| Formula | System | Theory | Remark | Result |
|---|---|---|---|---|
| amorphous InGaZnO4 | O atom (bonded to 1 In, 1 Ga and 2 Zn; 2.64 Å from the defect) at interstitial H (charge -1; as a hydroxyl; nearest metals Ga at 2.3 Å, Ga at 2.4 Å, Zn at 2.4 Å, In at 2.6 Å and Zn at 2.7 Å) | r2SCAN | not checked against measurements; a learned potential made the glass; it may ionize in a larger cell; metals trap two of the electrons, and in HSE06 such forms are almost never as stable as charge +1; includes a lasting rearrangement of the glass; without the cell's charged background, about 0.2 eV higher per unit of positive charge; with the core hole its sign may differ | ΔEB(O 1s, initial state) with respect to the pristine-film O average 0.27 eV; O 1s binding energy shift in the initial-state approximation, relative to the same atom without the defect 0.25 eV |
| benzaldehyde adsorbed on dried amorphous SiO2, with strained, exposed Si and 1.4 free OH per nm² | undissociated, 0.69 molecules/nm² | rev-vdW-DF2//r2SCAN+rVV10 | the same calculation in r2SCAN+rVV10 missed its lab check; one small patch, and a learned potential made the glass; the surface is metastable, as it has a lower form; at best metastable, as a reacted form is lower in r2SCAN+rVV10 | electronic adsorption energy ΔE_ads, exothermic negative -1.35 eV |
| single adatom of Co on the Ru(0001) substrate capped with one pseudomorphic Ir layer | - | PBEsol | the same calculation in r2SCAN+rVV10 missed its lab check on metal adatoms; the added element's arrangement is assumed | adsorption energy relative to the free atom (negative = bound) -4.593 eV |
| a free-standing (110) film of 5 cation layers cut from cubic (Fm-3m) HfO2 | bare, held to its symmetry | LDA on r2SCAN+rVV10 geometries | not checked against measurements | energy of the uncleaved crystal above the bulk monoclinic phase (space group P21/c) 166.0 meV per cation |